DFT results

Calculations on an O-vacancy defect with SH added, near the a-HfO2/a-In2O3 heterointerface (d_int = 0.6 Å (in a-In2O3, from interface #1)) with TASK (remark: one site in one model; the glass itself may hold the carrier; the passivant doesn't stay bonded at the defect; includes a wider rearrangement of the stack; the same calculation in HSE06 missed its lab check) yield a +3/+1 trap level above the valence band edge of amorphous In2O3 of 1.34 eV.